Computed values

Ga3FeN4 (space group P-43m, no. 215) | MACE-MPA-0 (machine-learned potential) (remark: not the ground state) | shear sound speed (polycrystalline) 3.624 km/s | Debye temperature ΘD from the average sound velocity 527.8 K